PBEsol predicts that Ag2CuFeO8P2 [P-4, #81] (uniaxial strain ε = +1.5% along [001]) has a calculated band gap E_g of 0.00 eV. optPBE-vdW gives Br6CrCu2 [R3, #146] (cell parameters taken from Cu2CrCl6) an electronic density of states near the Fermi level (within about 0.2 eV) of 0.606 states/eV per atom, a spin polarization P close to the Fermi level of 62.88 % and a maximum spin magnetic moment on a single atom of 2.837 μ_B. PBEsol gives NbS4Ti [C2/m, #12] a volume per atom of 20.9 Å^3/atom. r2SCAN predicts that PPd5 [C2/m, #12] (remark: doubtful: this method may have relaxed the cell to another structure than the given one) has an electronic density of states near the Fermi level (within about 0.4 eV) of 0.513 states/eV per atom. r2SCAN+SOC gives MoSe6SnZr [P3m1, #156] an electronic density of states near the Fermi level (within about 0.2 eV) of 0.229 states/eV per atom. HSE06 predicts that Al2LiNaSe4 [Fmm2, #42] has a calculated band gap E_g of 2.86 eV. MS0 gives AuF6Ni [P3, #143] a magnetic moment of 0.16 μ_B/atom. HSE06 gives BeCu3Te4 [P-43m, #215] an electronic density of states near the Fermi level (within about 0.2 eV) of 0.417 states/eV per atom, a Hill shear modulus of 11.84 GPa, a Young's modulus E in the Hill approximation of 33.23 GPa, a second-order elastic constant C11 of 69.86 GPa, a second-order elastic constant C12 of 51.15 GPa and a second-order elastic constant C44 of 13.86 GPa. AM05 gives Cu2LuTe4Y [P2/m, #10] a volume per atom of 26.6 Å^3/atom. PBEsol gives Fe7Co5PtNi [P4mm] a magnetic moment of 2.04 μ_B/atom. PBEsol predicts that C4MoNb2Ta [P-1, #2] (C2/m ordered phase) has a volume per atom of 10.8 Å^3/atom. PBEsol gives Nb7Ni6 mu phase (uniaxial strain ε = -2% along [1-100]) a calculated band gap E_g of 0.00 eV.